DFT results

formula; space group; case; method; remark; result
gas-phase reaction Mo(O)Et4 → Mo(O)Et3 + Et; -; -; PBE0-D3(BJ); -; "BDE_298 127.4 kJ/mol; reaction entropy change at 298 K, 1 bar 229 J/(mol K)"
the reaction BH2F* → BHF* + H* on W(110); -; -; RPBE//rev-vdW-DF2; not checked against measurements; ΔE_rxn (species adsorbed separately) -0.43 eV
4H-silicon carbide; P6_3mc, hexagonal; nitrogen–vacancy complex (NC–VC), 4H polytype, charge -1, on the C site with 4 Si at 1.89 Å and the C site with 4 Si at 1.88 to 1.90 Å, atom: Si with 2 C at 2.15 to 2.16 Å, 3 Si at 2.32 to 2.42 Å and 1 N at 2.67 Å, 1.1 Å from the defect; r²SCAN ΔSCF; "such values missed their lab check; the frozen core may make Si's shifts 10 to 20% too large"; "ΔEB(Si 2p) relative to the same site in the perfect lattice -1.40 eV; Si 2p core-level binding energy shift relative to the average over Si sites in the perfect crystal -1.38 eV; Si 2p BE shift due to initial-state effects, relative to the same lattice site in the pristine bulk -0.81 eV; core-hole screening component of the silicon 2p XPS chemical shift vs. the same crystallographic site in the defect-free crystal -0.59 eV"
amorphous In-Ga-Zn oxide (In:Ga:Zn = 1:1:4); -; "O atom (bonded to 1 In and 3 Zn; 2.67 Å from the defect) (the lower in coupling of 2 such) at an O vacancy holding one H (charge -1; as H on metal; the missing O was bonded to 4 Zn; nearest metals Zn at 1.5 Å, Zn at 1.7 Å, In at 2.1 Å, Zn at 2.7 Å and Zn at 3.3 Å)"; LAK on r²SCAN geometries; "such values missed their lab check; a learned potential made the glass; it may ionize in a larger cell; metals trap two of the electrons, and in HSE06 such forms are almost never as stable as charge +1"; nuclear quadrupole coupling constant C_Q of ¹⁷O 1.52 MHz
bimolecular gas-phase exchange BBr3 + AlH3 → BHBr2 + AlH2Br; -; -; transition-state theory with Eckart tunneling on r²SCAN-D4//ωB97X-D3(BJ); "not checked against measurements; in ωB97M-V at 300 °C it's limited by collisions, so only an upper bound; overstated, as the saddle lies below the reactants"; "log10 of the bimolecular rate constant in cm³/(molecule·s) at 100 °C (high-pressure limit) -9.4; log10 of the bimolecular rate constant in cm³/(molecule·s) at 200 °C (high-pressure limit) -9.3; log10 of the bimolecular rate constant in cm³/(molecule·s) at 300 °C (high-pressure limit) -9.3; log10 of the bimolecular rate constant in cm³/(molecule·s) at 400 °C (high-pressure limit) -9.2"
otherwise Cl-passivated Si(001)-(2 × 1) surface; -; reaction GeH3Cl(g) → GeH3* + Cl* (dissociative adsorption) at the two atoms of one dimer (bare Si and bare Si), in-plane supercell area of 2.36 nm²; transition-state theory on RPBE//r²SCAN+rVV10; r2SCAN+rVV10 missed its lab check on barriers; log10 of the pseudo-first-order rate constant (s⁻¹) for reaction of a free site with the gas at 1 Torr and 1000 °C 1.7
zinc oxide; -; copper–nitrogen complex (CuZn–NO), charge 0, spin 1, about C1 symmetry, nucleus: Zn with 1 N at 1.96 Å and 3 O at 1.97 to 2.00 Å, 3.16 Å from the atom with the most spin; PBEsol on HSE06 geometries; the isotropic part lacks core polarization; "⁶⁷Zn Fermi contact parameter a -7.20 MHz; b(⁶⁷Zn) (hyperfine convention A∥ = a + 2b) 1.33 MHz"
loss of one H atom from adsorbed CH3C(O)NCH to the Cu(111) surface, leaving CH3C(O)NC* and H*; -; -; harmonic transition-state theory on rev-vdW-DF2; this method missed its lab check on barriers; "base-10 logarithm of the forward reaction rate constant in s⁻¹ at 200 °C 7.0; base-10 logarithm of the forward reaction rate constant in s⁻¹ at 300 °C 8.3; base-10 logarithm of the forward reaction rate constant in s⁻¹ at 400 °C 9.2; log10 of the reverse rate constant in s⁻¹ at 300 °C, per site at unit coverages 7.0"
the aqueous cleavage of the Si-N bond of Si(NH2)2-NH in the ring Si(NH2)2NH(SiH2NH)2 (a cluster model of silicon nitride) by F⁻; -; 3 further explicit waters, etchant at 1 mol/L, associative path; LC-ωPBE-D3(BJ)/SMD//B3LYP-D4; "this method missed its lab check; ωB97M-V's Si-N barriers are far below those from measured etch rates"; "activation free energy at 25 °C (largest rise from the reactants or any earlier minimum) 83.4 kJ/mol; log10 of the per-bond transition state theory rate in s⁻¹ at 25 °C in 1 M etchant -1.8"
α-silicon nitride; -; manganese interstitial (Mn(i)); HSE06; "a lower state may be missing; less sure for a partly filled d or f shell; the host's gap may be too narrow; this method missed its lab check"; "(−1/−4) CTL above the VBM 5.46 eV; (−1/−4) CTL below the CBM 0.68 eV"
isolated neutral Zn–Mo diatomic system; -; lowest potential curve found, separated-atom asymptote set to zero; scalar-relativistic MP2; not checked against measurements; "potential energy of interaction with the atoms 1.3 Å apart 36.81 eV; potential energy of interaction with the atoms 1.4 Å apart 24.65 eV; potential energy of interaction with the atoms 1.5 Å apart 16.82 eV; potential energy of interaction with the atoms 1.6 Å apart 11.72 eV; potential energy of interaction with the atoms 1.8 Å apart 5.273 eV; potential energy of interaction with the atoms 2 Å apart 2.071 eV"
ordered Hf0.5Zr0.5O2; Pc, monoclinic; fluorine–nitrogen complex (FO–NO), polar orthorhombic phase, Hf and Zr in alternate (001) planes, charge -2, on the O site with 2 Zr at 2.04 to 2.16 Å and 1 Hf at 2.13 Å and the O site with 2 Hf at 2.12 to 2.24 Å and 2 Zr at 2.15 to 2.26 Å, atom: N with 2 Zr at 2.12 to 2.13 Å, 2 Hf at 2.12 to 2.16 Å and 3 O at 2.59 to 2.69 Å, part of the defect; HSE06 ΔSCF on r²SCAN geometries; such values missed their lab check; N 1s binding energy minus that of nitrogen substituting for oxygen in charge state -1 -0.05 eV
intermediate in the aqueous cleavage of the Si-C bond of Si(OH)F2-CH3 (a cluster model of a low-k organosilicate) by acid hydrolysis with H3O⁺; -; "3 further explicit waters, etchant at 1 mol/L, associative path; at this point: adduct"; B3LYP-D4/C-PCM; -; Si-C bond distance (bond to the leaving group) 1.846 Å
P-4m2 phase of Si3Ge with carbon substituted for 3.12% of its germanium atoms (3.8×10²⁰ dopants per cm³); -; neutral dopants arranged periodically in an ordered alloy, fixed undoped r2SCAN cell, without spin-orbit interaction; TASK on r²SCAN geometries; not checked against measurements; cell volume times rms matrix element of the dopant potential between conduction states separated by 0.57 Å⁻¹ and lying 0.21 eV from the band edge 31 eV Å³
a-InGaO (In:Ga = 1:1); -; "O atom (bonded to 2 In and 1 Ga; 3.86 Å from the defect) at interstitial H (charge +1; as a hydroxyl; nearest metals In at 2.7 Å, In at 2.7 Å, Ga at 2.8 Å, In at 2.8 Å and In at 2.9 Å)"; HSE06 on r²SCAN geometries; "such values missed their lab check; a learned potential made the glass; includes a lasting rearrangement of the glass"; nuclear quadrupole coupling constant C_Q of ¹⁷O 5.14 MHz
sinoite (disilicon dinitride oxide); -; silicon-site iron (FeSi), charge -2, spin 2, about C1 symmetry, nucleus: Si with 3 N at 1.64 to 1.75 Å and 1 O at 1.65 Å, 2.97 Å from the atom with the most spin; DD-PBE0 on HSE06 geometries; -; ∫(ρ↑ − ρ↓) dV over the atom's Voronoi cell 0.011 electrons
non-crystalline TiO2; -; reaction Ti-O + NH3 → Ti-NH2 + H-O of one molecule with one Ti-O bond, at the saddle point, for one site chosen for a low-lying TS (bond length 1.78 Å, attacked Ti neighbors: 5 O, leaving O neighbors: 2 Ti, Ti–O–Ti angle: 131°); r²SCAN+rVV10; "a learned potential made the glass; other bonds change too; the attacked bond doesn't fully break"; "Bader effective charge of the Ti being attacked 2.31 e; Bader charge of the leaving oxygen -1.18 e; Bader charge q of the N from the incoming molecule -1.41 e; Bader effective charge of the H atom that undergoes transfer 0.57 e"
undercoordinated C atom with three Si neighbours near the interface of 4H-SiC/SiO2 on the polar faces of the 4H-SiC; -; 0.8 Å into the 4H-SiC from interface 2, the C face, (000-1), of 4H-SiC against SiO2, total charge 0, reaction: C• + H2 → C-H + H; r2SCAN; "one path at one site in one model; the H2 is bound to the site; the released atom ends up bonded, not free; the same calculation in HSE06 missed its lab check"; activation energy for the reverse reaction, Ea,r 0.93 eV
bare CoSi2(111) slab whose topmost trilayer is Si–Co–Si; -; N atom (bonded to 2 C and Ti) of intact adsorbed Ti(NMe2)4, coverage = 0.91/nm2; r²SCAN+rVV10; -; "internuclear distance of the nitrogen-carbon bond 1.45 Å; internuclear distance of the nitrogen-titanium bond 1.97 Å; z coordinate relative to the highest non-hydrogen atom of the slab without adsorbate 3.8 Å"
HfO2(001) (monoclinic, clean surface); -; ordered monolayer of the carboxylic acid C11H5F17O2 (R-COOH → RCOO* + H*, R = 1H,1H,2H,2H-perfluorodecyl, H* on a surface anion), grafting density 2.53 molecules/nm², 2 per simulation cell; BEEF-vdW on rev-vdW-DF2 geometries; "not checked against measurements; includes a rearrangement of the surface"; grafting energy per molecule from the vapour onto the ungrafted surface (favourable when negative) -2.93 eV
iridium monosilicide; Pnma, orthorhombic; randomly distributed substitutional Ir on Si sites, concentration 24% on the silicon sublattice, 12.0 per 100 sites overall; r²SCAN on PBEsol geometries; "many defects may have changed form on relaxing; a cell changed shape, which a film might not allow"; "approximate percentage of the projected density of states at EF on Si atoms 5 %; approximate percentage of the projected density of states at EF on Ir atoms 95 %"
OH-terminated amorphous Al2O3 (7.2 OH nm⁻²); -; reaction O-H* + Zr(NMe2)4 → O-Zr(NMe2)3* + HNMe2 (Zr(NMe2)4 = tetrakis(dimethylamido)zirconium), 1.11 nm² slab cell, gas phase at 10 Pa; transition-state theory on HSE06-D3(BJ)//r²SCAN+rVV10; "r2SCAN+rVV10 missed its lab check on sticking probabilities; crowded by its periodic images; one patch of a glass that a learned potential made; the slab has a lower form"; "log10 of the rate constant of the reverse reaction in s⁻¹ at 250 °C 4.9; base-10 logarithm of the reactive sticking coefficient, 250 °C 0.0"
OH-terminated amorphous SiO2 (4.1 OH nm⁻²); -; "(cyclopentadienyl)tris(dimethylamido)hafnium adsorbed on a full inhibitor layer of acetic acid (bound by AcOH + OH* → C2H3O2* + H2O; 3.4 per nm²), less one molecule per cell,, A = 1.45 nm² per cell"; transition-state theory on ωB97M-V//r²SCAN+rVV10; "not checked against measurements; one patch of a glass that a learned potential made; the slab has a lower form; with estimated vibrations"; "Arrhenius activation energy Ea,des for desorption of the intact molecule, T = 250 °C 0.91 eV; lg(k_des/s⁻¹), molecular desorption, T = 150 °C 8.3; lg(k_des/s⁻¹), molecular desorption, T = 250 °C 10.4; lg(k_des/s⁻¹), molecular desorption, T = 350 °C 11.8"
a-InZnO (In:Zn = 1:3); -; "In atom (bonded to 5 O; to 6 O without the defect; 2.61 Å from the defect) at an O vacancy holding one H (charge +1; as H on metal; the missing O was bonded to 2 In and 2 Zn; nearest metals Zn at 1.8 Å, Zn at 2.3 Å, In at 2.5 Å, In at 2.6 Å and Zn at 2.8 Å)"; r2SCAN; "not checked against measurements; a learned potential made the glass; without the cell's charged background, about 0.2 eV higher per unit of positive charge; with the core hole its sign may differ"; "ΔEB(In 1s, initial state) with respect to the pristine-film In average -0.22 eV; In 1s binding energy shift in the initial-state approximation, relative to the same atom without the defect 0.17 eV"
single Re atom on unsupported graphene with a six-carbon hole (one ring) functionalized with H, one per rim atom on all 6 rim atoms; -; -; r²SCAN+rVV10; this method missed its lab check; "energy at the through-sheet saddle point with respect to bulk rhenium 7.77 eV; energy at the through-sheet saddle point with respect to an adatom on the defect-free sheet -0.03 eV"
transition structure of the gas-phase MoCl5 + Si(OOH)(OSiH3)3 → Mo(OOSi(OSiH3)3)Cl4 + HCl reaction; -; "doublet path; second reactant: a molecular model of a hydroperoxide; surface modeled: silica"; ωB97X-D3(BJ); another of the model's groups binds in the highest saddle, which may lie too low; "forming H–Cl bond length 1.50 Å; BO_Mayer(H–Cl) of the forming bond 0.58"
cadmium telluride; F-43m, cubic; (111) coherent twin boundary, rotational twin, under 2% in-plane biaxial compression; r2SCAN; -; "dilatation normal to the fault plane 0.007 Å; electron potential-energy step across the fault, towards the cation face 0.001 eV"
Ru(0001), with a full layer of H in fcc hollows versus amorphous SiO2 with 4.1 OH per nm²; -; "initial uptake of MoCl5 after the inhibitor (dimethylamino)trimethylsilane (100 Pa; a layer with a one-molecule gap in each cell wherever it stays), gas-phase precursor at a pressure of 10 Pa"; transition-state theory on rev-vdW-DF2//r²SCAN+rVV10 (no better than guessing on published processes); "this method missed its lab check on sticking probabilities; first steps on ideal surfaces, not a film's selectivity; one patch of a glass that a learned potential made; the limits are for a further step that takes 1 s or no time; the slab has a lower form; this approach missed its lab check on selectivity"; "lower limit of log10 of the uptake rate on H-covered Ru over that on SiO2 (250 °C) -2.9; upper limit of log10 of the uptake rate on H-covered Ru over that on SiO2 (250 °C) 4.4"
gas-phase dissociative ionization e⁻ + AsH(tBu) → AsH⁺ + tBu + 2 e⁻; -; -; r²SCAN-D4//ωB97X-D3(BJ); not checked against measurements; 0 K thermochemical limit for the reaction 11.82 eV
Al(hfac)(CH3)2 adsorbed on Al-terminated θ-CuAl2(001); -; hfac: hexafluoroacetylacetonate; detailed balance with unit sticking on r²SCAN+rVV10//rev-vdW-DF2; the same calculation in rev-vdW-DF2 missed its lab check on binding energies; "log10 k_des (s⁻¹) at 200 °C -7.3; log10 k_des (s⁻¹) at 300 °C -2.5; log10 k_des (s⁻¹) at 400 °C 0.8"
substitutional Ga at the Mo site 1.5 Å below the Si-terminated Mo3Si(110) surface; -; gallium relaxes away from the ideal site; rev-vdW-DF2; -; "height of Ga relative to the top atomic plane of the clean surface -0.32 Å; distance of Ga from the ideal lattice position 1.21 Å; d_min(Ga–Si) 2.39 Å; d_min(Ga–Mo) 2.64 Å; QTAIM charge of Ga -0.05 e; largest shift in a host atom's position 0.19 Å"
titanium disilicide; Fddd, orthorhombic; Ti-site Co at a (001) planar stacking fault (SF), displacement vector 1/4[110], lattice parameters b < a < c; r2SCAN; -; "Bader charge on Co at the site closest to the fault plane -0.15 e; nearest-neighbour distance of Co at the site closest to the fault plane 2.478 Å; Q_Bader(Co), far from the fault -0.14 e; distance between Co and its closest neighboring atom, far from the fault 2.468 Å; relaxation volume Ω_rel in the bulk-like region distant from the fault -7.3 Å3"